Within r²SCAN+rVV10, polar orthorhombic (Pca21) Hf0.5Zr0.5O2 with La on 12.5% of the cation sites and compensating vacancies on 3.12% of the O sites (clamped to the polar phase's (111) plane at +2% biaxial strain, in its own lowest orientation, one quasi-random Hf14Zr14La4O62 cell) (remark: the best-oriented polar phase is strongly distorted) is found to have an effective coordination number of O of 3.2 and a mean bond length of O of 2.153 Å. Within binary-encounter-Bethe (BEB) theory on Hartree-Fock orbitals with an ωB97M-V threshold, gaseous SnH2(iPr) (name: dihydrido(isopropyl)tin) (remark: this method missed its lab check) is found to have a peak total electron-impact ionization cross section of 13.2 Å². Within PBEsol with a finer k-mesh on r²SCAN+rVV10 geometries, a shorted parallel-plate capacitor made of (0001)-oriented WZ ZnO and (101)-oriented, oxygen-terminated IrO2 electrodes (8 cation planes thick, rutile IrO2 strained to fit the film, abrupt single-domain model) (remark: the same calculation in HSE06 missed its lab check; sensitive to spin; a band edge is near the Fermi level in r2SCAN+rVV10, so carriers may spill into the film) is found to have an electron barrier (interface that the polarization points away from) of 0.28 eV, an electron barrier (interface that the polarization points toward) of -0.31 eV, a hole barrier (interface that the polarization points away from) of 0.44 eV and a hole barrier (interface that the polarization points toward) of 1.02 eV. The C_O–Mg_Zr complex in monoclinic ZrO2 (charge -1, spin 1/2, on the O site with 3 Zr at a mean 2.09 Å, about C1 symmetry, nucleus: O with 4 Zr at 2.15 to 2.29 Å, 4.77 Å from the atom with the most spin) was studied in HSE06 (remark: this charge is never the stable one), where its net p spin on the atom (in its PAW sphere) equals 0.005 electrons. An O atom (bonded to 1 Ga at 1.89 Å and 2 In at 2.06 to 2.12 Å; 4.4 Å from the defect's centre; 4.4 Å into the amorphous InGaZnO4 from the interface) at C on O's site with added H (charge +5; 2.7 Å into the amorphous InGaZnO4 from the interface) in a stack of amorphous Al2O3 film on amorphous InGaZnO4 was studied in HSE06 ΔSCF (remark: atoms' shifts narrowly missed their lab check; one small model of the interface; includes a wider rearrangement of the stack; atoms move off their sites), where its core-level O 1s binding-energy shift (relative to the mean line inside the amorphous InGaZnO4 without the defect) equals 0.31 eV. One NH3 molecule in non-crystalline As2Se3 (deepest energy well in a single cell, centered 2.76 Å from the closest atom of the undisturbed matrix, with a closest contact of 2.42 Å between N and As) was studied in rev-vdW-DF2 on r²SCAN+rVV10 geometries (remark: not checked against measurements; a learned potential made the glass), where its solution energy (from the free gas, negative if bound) equals -0.76 eV. Within rev-vdW-DF2, the band of the O-H stretch of hydrogen-bonded OH bonded to Si (9 modes per cell) at the reacting site before the step O-H* + MoO2Cl2 → O-MoO2Cl* + HCl on 4H-SiC(0001) slab with one OH adsorbed on every first-layer Si atom (in-plane cell area of 1.0 nm²) (remark: not checked against measurements; an idealized termination) is found to have an infrared intensity (per cell, field normal to the surface) of 89 km/mol. the aqueous reaction HCl + Ge(OH)(GeH3)2(OGeH3) → GeH3(OH) + GeCl(OH)(GeH3)2 (undissociated molecules at 1 mol/L in pure water, no explicit solvent) was studied in ωB97M-V/SMD//B3LYP-D4 (remark: checked against only a few measurements), where its Gibbs energy of reaction at 25 °C equals -53.4 kJ/mol and its electronic energy of reaction equals -52.3 kJ/mol. solid Pd(C8H8F6NO2)2 (C8H8F6NO2 has SMILES COCCN=C(C=C([O-])C(F)(F)F)C(F)(F)F) (molecular crystal, P-1, Z = 2 (primitive cell), ordered model of the disordered structure) was studied in r²SCAN-D4//rev-vdW-DF2 (remark: the same calculation in rev-vdW-DF2 missed its lab check on differences between like compounds), where its sublimation enthalpy at 298 K equals 129.5 kJ/mol. a ferroelectric o-phase (Pca21) ZrO2 (111) layer between two grounded Ru (0001) contacts (6 cation planes thick, hcp Ru strained to fit the film, abrupt single-domain model, polarization counted from cubic fluorite, with 1 O removed for each outermost cation at its top interface, at the bottom electrode) was studied in RPBE on r²SCAN+rVV10 geometries (remark: the same calculation in r2SCAN+rVV10 missed its lab check; includes any change in the interface's bonding), where its change in the electron barrier on polarization switching (pointing away from the electrode minus toward it) equals -0.25 eV. Within ωB97M(2) with measured sublimation enthalpies and rev-vdW-DF2's formation energy of the solid, the reaction 2 Ni(EtCp)2(g) + 54 Al(CH3)2Cl(g) → Ni2Al3(s) + 24 AlH(CH3)2(g) + 27 Al(CH3)Cl2(g) + 18 C2H2(g) + 25 CH3(g) (remark: the same calculation in ωB97M-V missed its lab check) is found to have a reaction enthalpy at 298 K of 98.73 eV. Within r²SCAN-D4/SMD//B3LYP-D4 with no outer waters, the aqueous conversion of [VO(C3H2O4)(H2O)3] (distorted octahedral, doublet, ligand bound by 2 carboxyl O) to [VO(C3H2O4)(H2O)2] (square pyramidal, doublet, ligand bound by 2 carboxyl O) (balanced by liquid water; ligand, in any protonation state: malonate) (remark: not checked against measurements) is found to have a standard Gibbs energy change at 25 °C of 3.0 kJ/mol. The reaction O-H* + O-Pd(hfac)* → (O)2Pd* + Hhfac (later ligand exchange; following O-H* + Pd(hfac)2 → O-Pd(hfac)* + Hhfac; the grafted Pd is bonded to one O and one OH of the surface) on amorphous SiO2 surface with 4.1 OH groups per square nanometer (in-plane supercell area of 1.45 nm²) was studied in transition-state theory on rev-vdW-DF2//r²SCAN+rVV10 (remark: r2SCAN+rVV10 missed its lab check on barriers; may be largely strain; one patch of a glass that a learned potential made; the products lie above the transition state), where its log10 of the rate constant of crossing the barrier in s⁻¹ (from the start of the path, 100 °C) equals -4.3, its log10 of the rate constant of crossing the barrier in s⁻¹ (from the start of the path, 200 °C) equals -0.7, its log10 of the rate constant of crossing the barrier in s⁻¹ (from the start of the path, 300 °C) equals 1.7 and its log10 of the rate constant of crossing the barrier in s⁻¹ (from the start of the path, 400 °C) equals 3.3. Within HSE06 on r²SCAN+rVV10 geometries, polar orthorhombic (Pca21) Hf0.5Zr0.5O2 with Ce on 12.5% of the cation sites ((111) film at -2% biaxial strain, one quasi-random Hf14Zr14Ce4O64 cell, uniform polarization reversal with oxygen crossing the cation planes, through Pbcm) (remark: not checked against measurements) is found to have a switching barrier of 164.0 meV per formula unit. Within RPBE//r²SCAN+rVV10, the reaction O-H* + AlCl3 → O-AlCl2* + HCl (first ligand exchange) on hydroxylated m-HfO2(001) with 7.6 bridging OH groups per nm² (A = 1.06 nm² per surface cell) (remark: not checked against measurements) is found to have an adsorption energy before reaction (negative if bound) of -1.17 eV, a reaction energy (from the separated reactants to the separated products) of -0.99 eV, a reaction energy (from the separated reactants to the separated products, at the best site found) of -1.33 eV, a reaction energy (from the separated reactants to the adsorbed products, before desorption) of -0.90 eV and a desorption energy of the gaseous product of -0.09 eV. An O atom (bonded to 1 Ga and 2 Zn; 3.94 Å from the defect) at an O vacancy holding one H (charge -1; as H on metal; the missing O was bonded to 4 Zn; nearest metals Zn at 1.6 Å, Zn at 1.8 Å, Zn at 1.8 Å, Zn at 2.5 Å and Zn at 3.4 Å) in a-Ga-Zn-O (cation ratio Ga:Zn = 1:5) was studied in r2SCAN (remark: not checked against measurements; a learned potential made the glass; metals trap two of the electrons, and in HSE06 such forms are almost never as stable as charge +1; without the cell's charged background, about 0.2 eV higher per unit of positive charge; with the core hole its sign may differ), where its initial-state O 1s binding-energy shift (relative to its element's mean in the defect-free film) equals -0.07 eV and its initial-state O 1s binding-energy shift (relative to the same atom without the defect) equals 0.00 eV.